First-principles data

Sr3Au2P4 (C2/m) | DFT (r2SCAN) (remark: elastically unstable) | elastic tensor component C46 22.5 GPa
BiNiSe (P213, no. 198) | DFT (r2SCAN) | elastic tensor component C11 160 GPa | elastic tensor component C12 55.1 GPa | elastic tensor component C44 42.3 GPa
TiNbS4 (P2/m) | r2SCAN+rVV10 | elastic tensor component C11 162 GPa | elastic tensor component C12 33.1 GPa | elastic tensor component C13 10.5 GPa | elastic tensor component C22 165 GPa | elastic tensor component C23 11.2 GPa | elastic tensor component C33 44.7 GPa
SrYMnSe4 (P21/m, no. 11) | r2SCAN+rVV10 | elastic tensor component C44 21.4 GPa | elastic tensor component C55 26.7 GPa | elastic tensor component C66 5.8 GPa | elastic tensor component C15 -6.5 GPa | elastic tensor component C25 -2.0 GPa | elastic tensor component C35 5.3 GPa
C8H10Br3Cu2NO2 (P-1, no. 2) | r2SCAN+rVV10 | elastic tensor component C44 9.4 GPa | elastic tensor component C55 8.7 GPa | elastic tensor component C66 6.8 GPa | elastic tensor component C14 4.8 GPa | elastic tensor component C15 -4.0 GPa | elastic tensor component C16 -4.5 GPa
PdCuAg4 (C2/m, no. 12) | DFT (r2SCAN) | elastic tensor component C44 27.2 GPa | elastic tensor component C55 31.2 GPa | elastic tensor component C66 40.1 GPa | elastic tensor component C15 16.7 GPa | elastic tensor component C25 -16.1 GPa | elastic tensor component C35 2.4 GPa
CuSeO4·5H2O (P-1, no. 2) | r2SCAN+rVV10 | elastic tensor component C44 12.2 GPa | elastic tensor component C55 18.1 GPa | elastic tensor component C66 20.0 GPa | elastic tensor component C14 -0.2 GPa | elastic tensor component C15 -1.6 GPa | elastic tensor component C16 3.0 GPa
KV(SO4)2 (C2/m, no. 12) | r2SCAN+U | elastic tensor component C46 -0.3 GPa
CaMgAuIn (Cmc21, no. 36) | DFT (r2SCAN) | elastic tensor component C11 87.8 GPa | elastic tensor component C12 46.6 GPa | elastic tensor component C13 50.2 GPa | elastic tensor component C22 81.7 GPa | elastic tensor component C23 34.6 GPa | elastic tensor component C33 84.8 GPa
C18H20N2Se2 (P-1, no. 2) | r2SCAN+rVV10 | elastic tensor component C45 -2.3 GPa | elastic tensor component C46 -2.7 GPa | elastic tensor component C56 3.2 GPa
CH2CoO3 (R-3, no. 148) | r2SCAN+U+rVV10 | elastic tensor component C11 40.1 GPa | elastic tensor component C12 9.7 GPa | elastic tensor component C13 16.7 GPa | elastic tensor component C33 44.8 GPa | elastic tensor component C44 20.5 GPa | elastic tensor component C14 1.0 GPa
La3MgTi4O12 (P1, no. 1) | r2SCAN+U | elastic tensor component C44 80.0 GPa | elastic tensor component C55 62.0 GPa | elastic tensor component C66 87.5 GPa | elastic tensor component C14 -3.0 GPa | elastic tensor component C15 -2.8 GPa | elastic tensor component C16 16.5 GPa